{"compound": "trigonal Ag3AuInSn", "space_group": "P3m1", "method": "PBEsol", "remark": "doubtful: the cell is unstable against strain in DFT", "elastic constant C11 [GPa]": 112.2, "elastic constant C12 [GPa]": 106.3, "elastic constant C13 [GPa]": 69.85, "elastic constant C33 [GPa]": 141.5, "elastic constant C44 [GPa]": 1.21}
{"compound": "cubic FrKTiCl6", "space_group": "F-43m", "method": "HSE06", "calculated smallest direct gap [eV]": 3.658, "shear modulus (Hill average) [GPa]": 2.02, "Young's modulus (Hill average) [GPa]": 5.69, "elastic constant C11 [GPa]": 15.58, "elastic constant C12 [GPa]": 7.51, "elastic constant C44 [GPa]": 1.22}
{"compound": "cubic Ba2ZrPbO6", "space_group": "Fm-3m", "system": "uniaxially strained by -1% along [111]", "method": "MS0", "energy relative to the unstrained cell [meV/atom]": 1.049, "uniaxial stress, positive in tension [GPa]": -1.910}
{"compound": "hexagonal LaCuO2", "space_group": "P63/mmc", "method": "PBE0", "calculated band gap [eV]": 4.7}